r2SCAN run on WP(001) slab (I41md) finished: surface formation energy = 0.71 J/m²
r2SCAN run on CoFe3Sc2(10-10) slab (P63/mmc) finished: work function φ = 3.40 eV
r2SCAN run on Cu2S (Cmcm) finished: magnetic moment = 0.00 μB/atom
r²SCAN+rVV10 run on NbTlSe2 (P-6m2) finished: theoretical density = 7.67 g/cm³, energy of cohesion = 4.45 eV atom⁻¹, density of states at the Fermi level = 0.484 per eV per atom
r2SCAN run on HgY7La2N9 (P4/mmm) finished: average volume per atom = 16.5 Å^3/atom
r2SCAN run on AuPdSc2 (Fm-3m) finished: formation energy from the elements = -0.88 eV atom⁻¹
r2SCAN run on Al6Pt3Ni(01-11) slab (P3m1), spin-paired calculation finished: surface formation energy = 1.58 J/m²
HSE06 run on Hf16Zr7Ge8MoO64 (P-42m) finished: calculated electronic band gap = 2.91 eV
r2SCAN run on Ba21OSe6S8F12 (P31m) finished: calculated electronic band gap = 2.54 eV
HSE06 run on Ti9GeAs8 (P-6m2) finished: calculated electronic band gap = 0.00 eV
DD-r²SCANH with spin-orbit coupling run on ordered ZnGa0.6Al0.4AsS (Pmm2) finished: DD-r2SCANH minimum direct gap minus fundamental gap = 0.00 eV
r2SCAN run on SrAs2O6 (P63/mcm) finished: formation energy from the elements = -1.93 eV atom⁻¹